DFT results

hydroxylated m-ZrO$_{2}$($\bar{1}$11), bridging OH coverage 4.5 nm⁻², reaction O-H* + HfCl4 → O-HfCl3* + HCl, 10 Pa gas pressure, 1.33 nm² cell | transition-state theory on optB88-vdW//r2SCAN+rVV10 (remark: not checked against measurements; with estimated vibrations) | E$_{a}$ for desorption of the gaseous product (Arrhenius, 250 °C): 0.50 eV | lg(k$_{des}$/s⁻¹) for gaseous product desorption, T = 250 °C: 10.4
4H-SiC(0001) surface with each outermost Si atom capped by a single H, reaction Mo(CO)6 → Mo(CO)5* + CO, 10 Pa gas pressure, 0.98 nm² cell | transition-state theory on optB88-vdW//r2SCAN+rVV10 (remark: not checked against measurements; on the hexagonally stacked one of this polytype's two terraces) | E$_{a}$ for desorption of the gaseous product (Arrhenius, 250 °C): 0.12 eV | lg(k$_{des}$/s⁻¹) for gaseous product desorption, T = 250 °C: 12.4
bare ruthenium(0001), reaction C6H13S* + H2 → HexSH + H* at a full inhibitor layer of hexanethiol (bound by HexSH → C6H13S* + ½ H2; 5.7 per nm²), 10 Pa gas pressure, 1.57 nm² cell | transition-state theory on r2SCAN+rVV10 (remark: this method missed its lab check on layers' densities and losses) | E$_{a}$ for desorption of the gaseous product (Arrhenius, 250 °C): 1.28 eV | base-10 logarithm of the Arrhenius A factor for release of the gaseous product from the surface, in s⁻¹, at 250 °C: 19.4 | lg(k$_{des}$/s⁻¹) for gaseous product desorption, T = 250 °C: 7.1
amorphous SiO$_{2}$ surface with an OH density of 4.1 nm⁻², reaction O-H* + Ru(acac)2(CO)2 → O-Ru(acac)(CO)2* + Hacac (Ru(acac)2(CO)2 = bis(acetylacetonato)dicarbonylruthenium), 10 Pa gas pressure, 1.45 nm² cell | transition-state theory on r2SCAN+rVV10 (remark: not checked against measurements; one patch of a glass that a learned potential made; the slab has a lower form) | E$_{a}$ for desorption of the gaseous product (Arrhenius, 250 °C): 1.87 eV | base-10 logarithm of the Arrhenius A factor for release of the gaseous product from the surface, in s⁻¹, at 250 °C: 18.9 | lg(k$_{des}$/s⁻¹) for gaseous product desorption, T = 250 °C: 0.9
β-Si$_{3}$N$_{4}$(0001) surface terminated with 6.0 OH nm⁻² and 6.0 NH nm⁻², reaction O-H* + RuCp2 → O-Ru(C5H5)* + CpH (RuCp2 = bis(cyclopentadienyl)ruthenium), 10 Pa gas pressure, 1.50 nm² cell | transition-state theory on r2SCAN+rVV10 (remark: not checked against measurements; the slab has a lower form) | E$_{a}$ for desorption of the gaseous product (Arrhenius, 250 °C): 1.51 eV | base-10 logarithm of the Arrhenius A factor for release of the gaseous product from the surface, in s⁻¹, at 250 °C: 19.0 | lg(k$_{des}$/s⁻¹) for gaseous product desorption, T = 250 °C: 4.4
amorphous HfO$_{2}$ surface with an OH density of 6.7 nm⁻², reaction OH* + Hthd → thd* + H2O (Hthd = 2,2,6,6-tetramethyl-3,5-heptanedione (enol)), 10 Pa gas pressure, 2.39 nm² cell | transition-state theory on ωB97M-V//r2SCAN+rVV10 (remark: not checked against measurements; one patch of a glass that a learned potential made; other bonds change too; with estimated vibrations) | E$_{a}$ for desorption of the gaseous product (Arrhenius, 250 °C): 0.77 eV | lg(k$_{des}$/s⁻¹) for gaseous product desorption, T = 250 °C: 8.3
bare tungsten(110), reaction C6H6N* + H2 → aniline + H* at a full inhibitor layer of aniline (bound by aniline → C6H6N* + ½ H2; 2.0 per nm²), 10 Pa gas pressure, 1.48 nm² cell | transition-state theory on optB88-vdW//r2SCAN+rVV10 (remark: r2SCAN+rVV10 missed its lab check on layers' densities and losses) | E$_{a}$ for desorption of the gaseous product (Arrhenius, 250 °C): 2.54 eV | lg(k$_{des}$/s⁻¹) for gaseous product desorption, T = 250 °C: -4.2
amorphous Al$_{2}$O$_{3}$ surface with an OH density of 7.2 nm⁻², reaction O-H* + AlMe2(OiPr) → O-AlMe2* + iPrOH (AlMe2(OiPr) = isopropoxodimethylaluminium) at a full inhibitor layer of (dimethylamino)trimethylsilane (bound by SiMe3(NMe2) + H* → SiC3H9* + C2H7N; 2.7 per nm²), 10 Pa gas pressure, 1.11 nm² cell | transition-state theory on rev-vdW-DF2//r2SCAN+rVV10 (remark: not checked against measurements; one patch of a glass that a learned potential made; the slab has a lower form; with estimated vibrations) | E$_{a}$ for desorption of the gaseous product (Arrhenius, 250 °C): 0.66 eV | lg(k$_{des}$/s⁻¹) for gaseous product desorption, T = 250 °C: 11.7